DFT results

We ran DFT-r2SCAN on an O atom (bonded to 4 In; to 4 In and 1 Zn without the defect; 2.88 Å from the defect) at interstitial H (charge +1; as a hydroxyl; nearest metals Zn at 2.6 Å, Ga at 2.6 Å, Zn at 2.7 Å, In at 2.8 Å and In at 3.2 Å) in a-InGaZnO4 cooled at a rate of 3 × 10¹² K/s (remark: such values missed their lab check; a learned potential made the glass; includes a lasting rearrangement of the glass; the sign means little, as η is near 1) and found that its ¹⁷O NMR quadrupolar coupling parameter C_Q is -1.64 MHz and its EFG tensor asymmetry is 0.99. We ran r²SCAN with semicore states on an O atom (bonded to 1 In and 2 Ga at 1.84 to 2.19 Å) in amorphous indium gallium oxide with an atomic In:Ga ratio of 1:1 (defect-free, quenched sample 3) (remark: such values missed their lab check; a learned potential made the glass) and found that its ¹⁷O NMR quadrupolar coupling parameter C_Q is 5.02 MHz. When an O atom (neighbours Zn at 1.92 Å (which has 4 O), In at 2.12 Å (6 O), In at 2.17 Å (6 O); 2.61 Å from the defect) at interstitial H (charge -1; as H on metal; nearest metals Zn at 1.7 Å, In at 1.7 Å, Zn at 2.5 Å, In at 3.1 Å and In at 3.3 Å) in amorphous oxide with a metal composition of In:Ga:Zn = 5:1:3 is calculated with LAK on r²SCAN geometries (remark: such values missed their lab check; a learned potential made the glass; usually not the lowest form at this charge), the ¹⁷O NMR quadrupolar coupling parameter C_Q is 4.33 MHz and the EFG tensor asymmetry is 0.17. When an O atom (bonded to 2 In and 1 Ga at 1.79 to 2.10 Å) in amorphous oxide with a metal composition of In:Ga:Zn = 4:1:1 (defect-free, quenched sample 2) is calculated with r²SCAN with semicore states (remark: such values missed their lab check; a learned potential made the glass), the ¹⁷O NMR quadrupolar coupling parameter C_Q is 5.38 MHz. When an O atom (bonded to 4 In; to 3 In without the defect; 3.65 Å from the defect) at interstitial H (charge -1; as a hydroxyl; nearest metals Ga at 2.5 Å, In at 2.6 Å, In at 2.9 Å, Ga at 3.0 Å and In at 3.1 Å) in amorphous indium gallium oxide with an atomic In:Ga ratio of 3:1 is calculated with HSE06 on r²SCAN geometries (remark: such values missed their lab check; a learned potential made the glass; metals trap two of the electrons, and in HSE06 such forms are almost never as stable as charge +1), the ¹⁷O NMR quadrupolar coupling parameter C_Q is 4.48 MHz. When an O atom (bonded to 1 In, 1 Ga and 1 Zn at 1.81 to 2.11 Å) in amorphous In-Ga-Zn oxide (In:Ga:Zn = 1:3:2) (defect-free, quenched sample 2) is calculated with r²SCAN with semicore states (remark: such values missed their lab check; a learned potential made the glass), the ¹⁷O NMR quadrupolar coupling parameter C_Q is 2.86 MHz. We ran LAK on r²SCAN geometries on an O atom (bonded to 2 In and 1 Zn at 1.91 to 2.07 Å) in amorphous In-Ga-Zn oxide (In:Ga:Zn = 3:1:2) (defect-free, quenched sample 1) (remark: such values missed their lab check; a learned potential made the glass) and found that its ¹⁷O NMR quadrupolar coupling parameter C_Q is 4.06 MHz. When an O atom (bonded to 2 In and 2 Zn at 1.95 to 2.21 Å) in amorphous indium zinc oxide with an atomic In:Zn ratio of 1:1 (defect-free, quenched sample 1) is calculated with HSE06 on r²SCAN geometries (remark: such values missed their lab check; a learned potential made the glass), the ¹⁷O NMR quadrupolar coupling parameter C_Q is 1.39 MHz. We ran LAK on r²SCAN geometries on an O atom (bonded to 3 Ga; 3.24 Å from the defect) at an O vacancy (charge 0; the missing O was bonded to 3 Ga; nearest metals Ga at 1.5 Å, Ga at 1.7 Å, Ga at 2.2 Å, Ga at 3.3 Å and Ga at 3.5 Å) in amorphous Ga2O3 (remark: such values missed their lab check; a learned potential made the glass) and found that its ¹⁷O NMR quadrupolar coupling parameter C_Q is 6.23 MHz. We ran HSE06 on r²SCAN geometries on an O atom (bonded to 4 In at 2.16 to 2.19 Å) in amorphous oxide with a metal composition of In:Ga:Zn = 10:1:1 (defect-free, quenched sample 1) (remark: such values missed their lab check; a learned potential made the glass) and found that its ¹⁷O NMR quadrupolar coupling parameter C_Q is -1.56 MHz. When an O atom (bonded to 1 In, 1 Ga and 1 Zn; 3.88 Å from the defect) at interstitial H (charge +1; as a hydroxyl; nearest metals In at 2.5 Å, In at 2.7 Å, In at 2.7 Å, In at 2.7 Å and Zn at 2.7 Å) in amorphous In-Ga-Zn oxide (In:Ga:Zn = 2:2:1) is calculated with DFT-r2SCAN (remark: such values missed their lab check; a learned potential made the glass; includes a lasting rearrangement of the glass), the ¹⁷O NMR quadrupolar coupling parameter C_Q is 4.54 MHz and the EFG tensor asymmetry is 0.30. We ran DFT-r2SCAN on an O atom (bonded to 2 Ga and 1 Zn at 1.84 to 1.96 Å) in amorphous Ga-Zn oxide (Ga:Zn = 2:1) (defect-free, quenched sample 1) (remark: such values missed their lab check; a learned potential made the glass) and found that its ¹⁷O NMR quadrupolar coupling parameter C_Q is 6.05 MHz and its EFG tensor asymmetry is 0.54.